Calculations on GaRuO4 (P2/c) with r2SCAN yield a net magnetic moment of 0.00 μB/atom.
Calculations on LiSnCl3 (R3c) with r2SCAN yield a net magnetic moment of 0.00 μB/atom.
With r2SCAN, we obtain for NbV2C (Cmcm, #63) a net magnetic moment of 0.00 μB/atom.
With r2SCAN, we obtain for TiVB2 (Amm2) a net magnetic moment of 0.00 μB/atom.
Calculations on Sn5Se6 (C2/m, #12) with r2SCAN+rVV10 yield a net magnetic moment of 0.00 μB/atom.
With r2SCAN, we obtain for YNiSi (Pnma) a net magnetic moment of 0.00 μB/atom.
Calculations on MgIn2GeN4 (I-4) with r2SCAN yield a net magnetic moment of 0.00 μB/atom.
With r2SCAN, we obtain for Fe5Ir (P-62m, #189) a net magnetic moment of 2.50 μB/atom.
With r2SCAN+rVV10, we obtain for Cs2HgSe2 (Pbam, #55) a net magnetic moment of 0.00 μB/atom.
Calculations on TiMn (Pm-3m, #221) with r2SCAN (remark: the magnetic order is undecided) yield a net magnetic moment of 0.47 μB/atom.
Calculations on rhombohedral LaFeO3 (R-3c) with r2SCAN+U yield a net magnetic moment of 0.00 μB/atom. Measurements on LaFeO3 (orthorhombic perovskite, Pnma) find a saturation moment per atom of 0.0088 μB (single crystal, in a saturating field, weak ferromagnetic moment of canted antiferromagnet).
With r2SCAN, we obtain for CeOs2B2 (Fddd, #70) (remark: the magnetic order is undecided) a net magnetic moment of 0.09 μB/atom.
With r2SCAN, we obtain for RbCO2F (P21/m) a net magnetic moment of 0.00 μB/atom.
Calculations on ZrNi4As2 (P42/mnm, #136) with r2SCAN (remark: the magnetic order is undecided) yield a net magnetic moment of 0.08 μB/atom.
Calculations on RbMnO4 (P21/c) with r2SCAN+rVV10 yield a net magnetic moment of 0.00 μB/atom.
Calculations on NaAgMnTe2 (P3m1) with r2SCAN+rVV10 yield a net magnetic moment of 0.00 μB/atom.
Calculations on Cu3HfSe4 (P-43m, #215) with r2SCAN yield a net magnetic moment of 0.00 μB/atom.
Calculations on Ba4Cd (I4/mmm, #139) with r2SCAN (remark: the magnetic order is undecided) yield a net magnetic moment of 0.00 μB/atom.
With r2SCAN+U, we obtain for CdNi2O4 (I41/amd) a net magnetic moment of 0.29 μB/atom.
Calculations on Sc4SiS3 (I4/mmm, #139) with r2SCAN yield a net magnetic moment of 0.00 μB/atom.
With r2SCAN, we obtain for Sr4Zn3Ga (Pm, #6) a net magnetic moment of 0.06 μB/atom.
Calculations on RhPt5 (P4/mmm, #123) with r2SCAN yield a net magnetic moment of 0.00 μB/atom.
Calculations on ordered SiSe0.5S0.5 (P21/m, #11) with r2SCAN+rVV10 yield a net magnetic moment of 0.00 μB/atom.
Calculations on LiSiON (Pca21) with r2SCAN yield a net magnetic moment of 0.00 μB/atom.
Calculations on half-Heusler TiPtGe (F-43m) with r2SCAN+rVV10 yield a net magnetic moment of 0.00 μB/atom.
With r2SCAN, we obtain for Zr4NbTe4 (I4/m) a net magnetic moment of 0.00 μB/atom.
Calculations on ordered Mg0.5Hg0.5Te (P-4m2, #115) with r2SCAN+rVV10 yield a net magnetic moment of 0.00 μB/atom.
With r2SCAN, we obtain for Hf9W4As (P63/mmc) a net magnetic moment of 0.00 μB/atom.
Calculations on Cu2GaAlS4 (I-4) with HSE06 yield a net magnetic moment of 0.00 μB/atom.
With r2SCAN, we obtain for Ca3Al2N4 (C2/c, #15) a net magnetic moment of 0.00 μB/atom.
With r2SCAN+U, we obtain for MoP3O9 (Cc) (remark: the magnetic order is undecided) a net magnetic moment of 0.00 μB/atom.
Calculations on YScS2 (R-3m, #166) with r2SCAN yield a net magnetic moment of 0.00 μB/atom.